DFT results

Formula	Space group	Case	Theory	Result	measured
LiRaF$_{3}$	Pm$\bar{3}$m	-	PBEsol, harmonic	lowest Γ-point optical phonon frequency (PBEsol, negative if imaginary) 127 cm-1; ω$_{max}$(Γ) (PBEsol, no NAC) 339 cm-1; lowest cell-doubling zone-boundary phonon frequency from PBEsol (imaginary frequencies given as negative) 55 cm-1; PBEsol minimum phonon frequency ω$_{min}$ (negative if imaginary, otherwise set to 0) 0 cm-1; maximum phonon frequency (PBEsol) 465 cm-1; centroid of the PBEsol phonon density of states 223 cm-1	-
NaY2AgS4	P2/m	element: Ag	PBEsol, harmonic	lowest Γ-point optical phonon frequency (PBEsol, negative if imaginary) -22 cm-1; ω$_{max}$(Γ) (PBEsol, no NAC) 283 cm-1; lowest cell-doubling zone-boundary phonon frequency from PBEsol (imaginary frequencies given as negative) -27 cm-1; PBEsol minimum phonon frequency ω$_{min}$ (negative if imaginary, otherwise set to 0) -27 cm-1; maximum phonon frequency (PBEsol) 315 cm-1	-
PaUCo2	P2221	-	PBEsol, harmonic	lowest Γ-point optical phonon frequency (PBEsol, negative if imaginary) 45 cm-1; ω$_{max}$(Γ) (PBEsol, no NAC) 233 cm-1; lowest cell-doubling zone-boundary phonon frequency from PBEsol (imaginary frequencies given as negative) 33 cm-1; PBEsol minimum phonon frequency ω$_{min}$ (negative if imaginary, otherwise set to 0) 0 cm-1; maximum phonon frequency (PBEsol) 235 cm-1; centroid of the PBEsol phonon density of states 136 cm-1	-
SrTh2N2F4	I4/mmm	-	PBEsol, harmonic	lowest Γ-point optical phonon frequency (PBEsol, negative if imaginary) 75 cm-1; ω$_{max}$(Γ) (PBEsol, no NAC) 609 cm-1; lowest cell-doubling zone-boundary phonon frequency from PBEsol (imaginary frequencies given as negative) 32 cm-1; PBEsol minimum phonon frequency ω$_{min}$ (negative if imaginary, otherwise set to 0) 0 cm-1; maximum phonon frequency (PBEsol) 673 cm-1; centroid of the PBEsol phonon density of states 258 cm-1	-
ThIrSn	P-62m	element: Sn	PBEsol, harmonic	lowest Γ-point optical phonon frequency (PBEsol, negative if imaginary) 76 cm-1; ω$_{max}$(Γ) (PBEsol, no NAC) 185 cm-1; lowest cell-doubling zone-boundary phonon frequency from PBEsol (imaginary frequencies given as negative) 52 cm-1; PBEsol minimum phonon frequency ω$_{min}$ (negative if imaginary, otherwise set to 0) 0 cm-1; maximum phonon frequency (PBEsol) 193 cm-1; centroid of the PBEsol phonon density of states 112 cm-1	-
YCuSi	I4$_{1}$md	-	PBEsol, harmonic	lowest Γ-point optical phonon frequency (PBEsol, negative if imaginary) 121 cm-1; ω$_{max}$(Γ) (PBEsol, no NAC) 369 cm-1; lowest cell-doubling zone-boundary phonon frequency from PBEsol (imaginary frequencies given as negative) 72 cm-1; PBEsol minimum phonon frequency ω$_{min}$ (negative if imaginary, otherwise set to 0) 0 cm-1; maximum phonon frequency (PBEsol) 371 cm-1; centroid of the PBEsol phonon density of states 190 cm-1	-
MgPd2Sn	Fm-3m	-	PBEsol, harmonic	lowest Γ-point optical phonon frequency (PBEsol, negative if imaginary) 98 cm-1; ω$_{max}$(Γ) (PBEsol, no NAC) 248 cm-1; lowest cell-doubling zone-boundary phonon frequency from PBEsol (imaginary frequencies given as negative) 55 cm-1; PBEsol minimum phonon frequency ω$_{min}$ (negative if imaginary, otherwise set to 0) 0 cm-1; maximum phonon frequency (PBEsol) 261 cm-1; centroid of the PBEsol phonon density of states 138 cm-1	-
LaNi$_{2}$P$_{2}$	I4/mmm	-	PBEsol, harmonic	lowest Γ-point optical phonon frequency (PBEsol, negative if imaginary) 99 cm-1; ω$_{max}$(Γ) (PBEsol, no NAC) 330 cm-1; lowest cell-doubling zone-boundary phonon frequency from PBEsol (imaginary frequencies given as negative) 81 cm-1; PBEsol minimum phonon frequency ω$_{min}$ (negative if imaginary, otherwise set to 0) 0 cm-1; maximum phonon frequency (PBEsol) 354 cm-1; centroid of the PBEsol phonon density of states 200 cm-1	-
B1 NbC	-	-	PBEsol, harmonic	lowest Γ-point optical phonon frequency (PBEsol, negative if imaginary) 542 cm-1; ω$_{max}$(Γ) (PBEsol, no NAC) 542 cm-1; lowest cell-doubling zone-boundary phonon frequency from PBEsol (imaginary frequencies given as negative) 115 cm-1; PBEsol minimum phonon frequency ω$_{min}$ (negative if imaginary, otherwise set to 0) 0 cm-1; maximum phonon frequency (PBEsol) 658 cm-1; centroid of the PBEsol phonon density of states 388 cm-1	zone-centre TO phonon = 17 THz (zone-centre optical mode, TO and LO not distinguished)
SrIr$_{2}$Ge$_{2}$	I4/mmm	element: Ge	PBEsol, harmonic	lowest Γ-point optical phonon frequency (PBEsol, negative if imaginary) 118 cm-1; ω$_{max}$(Γ) (PBEsol, no NAC) 252 cm-1; lowest cell-doubling zone-boundary phonon frequency from PBEsol (imaginary frequencies given as negative) 59 cm-1; PBEsol minimum phonon frequency ω$_{min}$ (negative if imaginary, otherwise set to 0) 0 cm-1; maximum phonon frequency (PBEsol) 252 cm-1; centroid of the PBEsol phonon density of states 157 cm-1	-
AlB2-type ScZn$_{2}$	-	element: Zn	PBEsol, harmonic	lowest Γ-point optical phonon frequency (PBEsol, negative if imaginary) 116 cm-1; ω$_{max}$(Γ) (PBEsol, no NAC) 227 cm-1; lowest cell-doubling zone-boundary phonon frequency from PBEsol (imaginary frequencies given as negative) -16 cm-1; PBEsol minimum phonon frequency ω$_{min}$ (negative if imaginary, otherwise set to 0) -16 cm-1; maximum phonon frequency (PBEsol) 264 cm-1	-
ZrZnInAl	Pmmm	element: Zr	PBEsol, harmonic	lowest Γ-point optical phonon frequency (PBEsol, negative if imaginary) 124 cm-1; ω$_{max}$(Γ) (PBEsol, no NAC) 304 cm-1; lowest cell-doubling zone-boundary phonon frequency from PBEsol (imaginary frequencies given as negative) 46 cm-1; PBEsol minimum phonon frequency ω$_{min}$ (negative if imaginary, otherwise set to 0) 0 cm-1; maximum phonon frequency (PBEsol) 316 cm-1; centroid of the PBEsol phonon density of states 168 cm-1	-
BaAu$_{4}$In$_{4}$	I422	element: Ba	PBEsol, harmonic	lowest Γ-point optical phonon frequency (PBEsol, negative if imaginary) -27 cm-1; ω$_{max}$(Γ) (PBEsol, no NAC) 187 cm-1; lowest cell-doubling zone-boundary phonon frequency from PBEsol (imaginary frequencies given as negative) -37 cm-1; PBEsol minimum phonon frequency ω$_{min}$ (negative if imaginary, otherwise set to 0) -37 cm-1; maximum phonon frequency (PBEsol) 188 cm-1	-
TbFe2C2	I4/mmm	-	PBEsol, harmonic	lowest Γ-point optical phonon frequency (PBEsol, negative if imaginary) 113 cm-1; ω$_{max}$(Γ) (PBEsol, no NAC) 603 cm-1; lowest cell-doubling zone-boundary phonon frequency from PBEsol (imaginary frequencies given as negative) 73 cm-1; PBEsol minimum phonon frequency ω$_{min}$ (negative if imaginary, otherwise set to 0) 0 cm-1; maximum phonon frequency (PBEsol) 660 cm-1; centroid of the PBEsol phonon density of states 352 cm-1	-
Li$_{3}$ScSb$_{2}$	P$\bar{3}$m1	element: Sb	PBEsol, harmonic	lowest Γ-point optical phonon frequency (PBEsol, negative if imaginary) 97 cm-1; ω$_{max}$(Γ) (PBEsol, no NAC) 420 cm-1; lowest cell-doubling zone-boundary phonon frequency from PBEsol (imaginary frequencies given as negative) 55 cm-1; PBEsol minimum phonon frequency ω$_{min}$ (negative if imaginary, otherwise set to 0) 0 cm-1; maximum phonon frequency (PBEsol) 430 cm-1; centroid of the PBEsol phonon density of states 221 cm-1	-
BaPb3Cl8	Pm-3m	-	PBEsol, harmonic	lowest Γ-point optical phonon frequency (PBEsol, negative if imaginary) 31 cm-1; ω$_{max}$(Γ) (PBEsol, no NAC) 204 cm-1; lowest cell-doubling zone-boundary phonon frequency from PBEsol (imaginary frequencies given as negative) 27 cm-1; PBEsol minimum phonon frequency ω$_{min}$ (negative if imaginary, otherwise set to 0) 0 cm-1; maximum phonon frequency (PBEsol) 207 cm-1; centroid of the PBEsol phonon density of states 111 cm-1	-